DFT results

| formula | case | functional | remark | elastic tensor component C11 [GPa] | elastic tensor component C22 [GPa] | elastic tensor component C33 [GPa] | elastic tensor component C23 [GPa] | elastic tensor component C13 [GPa] | elastic tensor component C12 [GPa] |
|---|---|---|---|---|---|---|---|---|---|
| polar orthorhombic (Pca21) HfO2 with Sr on 6.25% of the cation sites and Mo on 6.25% of the cation sites | stress-free, one quasi-random Hf28Sr2Mo2O64 cell, single domain, axis 1 the long one and 3 along the polarization as counted from fluorite | DFT-LDA | not checked against measurements | 369 | 383 | 365 | 134 | 122 | 151 |
| Ti-doped polar orthorhombic Hf0.25Zr0.75O2 (Pca2₁) with Ti on 6.25% of cation sites | zero stress, single Zr23Hf7Ti2O64 SQS, single domain, axis 1 ∥ long axis, axis 3 ∥ P (fluorite reference) | GGA-PBEsol | not checked against measurements | 330 | 369 | 360 | 116 | 92 | 124 |
| polar orthorhombic (Pca21) ZrO2 with Sn on 6.25% of the cation sites | (111) film at 0% biaxial strain, one quasi-random Zr30Sn2O64 cell, single domain, axis 1 the long one and 3 along the polarization as counted from fluorite | r2SCAN meta-GGA | not checked against measurements | 292 | 373 | 365 | 114 | 71 | 108 |